Simulation summary

formula	space group	system	method	remark	result
Mg3SSe2	Immm	(100) surface plane, t_film = 9.5 Å	SCAN	-	conduction band minimum below the vacuum level 3.5 eV
Rb2SrSn2Se4	C2/m	(010) surface, 8.4 Å film	DFT (PBEsol)	-	theoretical min. direct gap 1.333 eV
Bi2SbTe	R-3m	-	DFT (PBEsol)	-	theoretical E_g 0.0 eV
CoTiSi	P-62m	-	HSE06 hybrid DFT	doubtful: it includes the strain energy of another functional's geometry	ΔH_f -0.6 eV per atom
LiO	Pnma	(001) surface, 12.3 Å film	SevenNet-l3i5 (machine-learned potential)	-	surface energy per unit area 0.6 J/m^2
ThNAt	P4/nmm	ultrathin sheet, 3L	r2SCAN+D3(BJ)	-	reciprocal of the direction-averaged inverse hole effective mass 0.372 m_e
IrPt	P4/nmm	(100) surface, 9.6 Å film	DFT (PBEsol)	-	surface energy per unit area 2.8 J/m^2
fergusonite LaNbO4	C2/c	P substituting for O (site 2 of 2), 1 in 16	PBEsol+SOC	-	total spin magnetic moment of the cell 0.997 Bohr magnetons; largest local magnetic moment (spin contribution) 0.267 Bohr magnetons; maximum absolute m_orb over all atomic sites 0.001 Bohr magnetons
Ti2HfMg3N6	C2/m	Si_N defect (site 2 of 2), substituted fraction x = 1/18	r2SCAN meta-GGA	-	total spin magnetic moment of the cell 1 Bohr magnetons; largest local magnetic moment (spin contribution) 0.295 Bohr magnetons
Fe3MnScLuC4	C2	-	r2SCAN meta-GGA	-	calculated density 7.690 g cm⁻³; mean nearest-neighbor separation 1.980 angstrom; a-axis lattice constant 6.015 angstrom; b lattice parameter 8.674 angstrom; lattice parameter c 5.009 angstrom; angle between the a and c axes of the conventional cell 125.9 °
Ti5As2S	Pbam	P_S defect, substituted fraction x = 1/4	MACE-MPA-0 (machine-learned potential)	-	energy of substitution 0.2 eV
NiPt5Ge4	Amm2	-	EV93	-	near-Fermi-level density of states (DOS, window half-width ≈ 0.4 eV) 0.413 states/eV per atom
AlCrTaC	P-6m2	neutral V_Cr defect, 32-atom supercell	DFT (PBEsol)	-	near-Fermi-level density of states (DOS, window half-width ≈ 0.4 eV) 0.521 states/eV per atom; largest local magnetic moment (spin contribution) 0.000 Bohr magnetons
marcasite-type RuN2	-	Mo_Ru defect, substituted fraction x = 1/8	r2SCAN+SOC	-	near-Fermi-level density of states (DOS, window half-width ≈ 0.4 eV) 0.359 states/eV per atom
hexagonal TiBaO3	P6_3/mmc	Se_O defect (site 1 of 2), substituted fraction x = 1/18	r2SCAN meta-GGA	-	energy of substitution 4.7 eV
Al4W	P1	Pb_W defect (11-fold site), substituted fraction x = 1/6	HSE06 hybrid DFT	-	near-Fermi-level density of states (DOS, window half-width ≈ 0.4 eV) 0.225 states/eV per atom